Calculated properties

| formula | symmetry | functional | result |
|---|---|---|---|
| Mg6PtSn2 | Immm | r2SCAN meta-GGA | incompressibility 51 GPa |
| Cs2PuI2Cl2 | I4/mmm | r2SCAN+rVV10 | V/N 42.2 Å3/atom |
| Br6RuTl | C2/m | r2SCAN+rVV10 | magnetization M 0.00 μB/atom |
| LaAuAl2 | Cmcm | r2SCAN meta-GGA | V/N 21.2 Å3/atom |
| BaIn(AsO4)2 | C2/m | r2SCAN meta-GGA | electric field gradient Vzz at Ba -17.1 ×10²¹ V/m²; ηQ(Ba) 0.05; modulus of the barium nuclear quadrupole coupling e²Qq/h 97.4 MHz; frequency of the uppermost Ba NQR line 48.7 MHz; electric field gradient Vzz at In -3.74 ×10²¹ V/m²; ηQ(In) 0.34 |
| YCoNi | P-6m2 | r2SCAN meta-GGA | calculated bandgap 0.00 eV |
| NiSc3Zn2 | P4/mmm | r2SCAN meta-GGA | resistivity–mean free path product along the worst axis 11.9 ×10⁻¹⁶ Ω m² |
| CoCuSe4 | P2_1/c | r2SCAN meta-GGA | Fermi-level density of states 0.34 per eV per atom |
| Cu2F11Sr | I4/mcm | r2SCAN meta-GGA | modulus of the copper nuclear quadrupole coupling e²Qq/h 57.8 MHz; frequency of the uppermost Cu NQR line 28.9 MHz |
| Zr8CuAl2 | P4/mmm | r2SCAN meta-GGA | Bader volume averaged over Zr sites 20.0 Å^3; Bader volume averaged over Cu sites 24.6 Å^3; Bader volume averaged over Al sites 23.6 Å^3 |
| RbLiReBr6 | P-31c | r2SCAN+rVV10 | energy above the convex hull 68 meV/atom; crystal binding energy relative to isolated atoms 3.20 eV per atom; theoretical density 4.24 g/cm³; formation energy E_f calculated with spin–orbit coupling (SOC) -1.045 eV per atom |
| cesium monosilicide (CsSi) | P-43n | r2SCAN meta-GGA | electron density-of-states effective mass 2.4 mₑ; conduction band effective density of states Nc at 300 K 9.1e+19 per cm³; energy difference between the first and second conduction bands 0.00 eV; hole effective mass 7.5 mₑ; density of states effective mass of holes 11 mₑ; 300 K effective density of valence-band states NV 9.3e+20 per cm³ |
| LaY2Bi3 | Immm | r2SCAN+rVV10 | electric field gradient Vzz at La -2.29 ×10²¹ V/m²; ηQ(La) 0.25; modulus of the lanthanum nuclear quadrupole coupling e²Qq/h 11.4 MHz; frequency of the uppermost La NQR line 2.43 MHz; electric field gradient Vzz at Y 1.12 ×10²¹ V/m²; ηQ(Y) 0.07 |
| C28H18Cl6 | P-1 | r2SCAN+rVV10 | rigidity modulus 4.2 GPa; elastic modulus (E) 11.4 GPa; lateral contraction ratio ν 0.34; theoretical density 1.59 g/cm³; K 11.4 GPa; elastic anisotropy index Aᵁ 6.7 |
| Br3I4SSc3 | P3m1 | r2SCAN+rVV10 | average electron effective mass 1.90 mₑ |
| AlGa2NiPt2Zr3 | Amm2 | r2SCAN meta-GGA | unscreened free-carrier plasma energy ħω_p 3.18 eV; lowest principal unscreened plasma frequency 0.81 eV; position of the lowest plasmon resonance 16.34 eV; solar-weighted absorptance of an optically thick sample 44 %; visible light transmission (VLT) through a 10 nm film 20 %; spectral width of the indefinite-permittivity range 0.42 eV |
| Al3CuSe5 | P1 | r2SCAN meta-GGA | bulk-to-shear modulus ratio 1.66; compressional wave velocity 4.40 km/s; shear sound velocity 2.55 km/s; Debye sound velocity vD 2.83 km/s; T_Debye 294 K; minimum phonon thermal conductivity 0.65 W/mK |
| BInY3 | Pm-3m | r2SCAN meta-GGA | n(Y 4d) per atom summed over filled states 1.9; barycentre of the filled part of the Y 4d band referenced to the Fermi energy -1.23 eV; n(In 5s) per atom summed over filled states 1.2; barycentre of the filled part of the In 5s band referenced to the Fermi energy -4.81 eV; n(In 5p) per atom summed over filled states 2.7; barycentre of the filled part of the In 5p band referenced to the Fermi energy -0.77 eV |
| AuCuNiZn | Pmmm | r2SCAN meta-GGA | Bader volume averaged over Ni sites 11.8 Å^3; Bader volume averaged over Cu sites 11.3 Å^3; Bader volume averaged over Au sites 18.2 Å^3; Bader volume averaged over Zn sites 11.1 Å^3 |
| Np2O8Pb | C2/m | HSE06 hybrid DFT | calculated bandgap 2.11 eV |
| Ga8SnZn6 | R-3 | r2SCAN meta-GGA | Zn-3d N(EF) per eV per Zn atom 0.008; Ga-4s N(EF) per eV per Ga atom 0.094; Ga-4p N(EF) per eV per Ga atom 0.27; Sn-5s N(EF) per eV per Sn atom 0.062; Sn-5p N(EF) per eV per Sn atom 0.49 |
| Ba2PtZn7 | P-4m2 | r2SCAN meta-GGA | spectral width of the indefinite-permittivity range 0.00 eV; average imaginary part of the interband relative permittivity (800–2500 nm) 44 |
| CeCr4Mn3O12 | Im-3 | r2SCAN+U | mean net atomic charge of Ce from Bader analysis 2.15 e; mean net atomic charge of Mn from Bader analysis 1.80 e; mean net atomic charge of Cr from Bader analysis 1.88 e; mean net atomic charge of O from Bader analysis -1.26 e |
| NaO6VW | Cm | r2SCAN meta-GGA | energy above the convex hull 14 meV/atom; crystal binding energy relative to isolated atoms 5.82 eV per atom; theoretical density 5.08 g/cm³; formation energy E_f calculated with spin–orbit coupling (SOC) -2.397 eV per atom |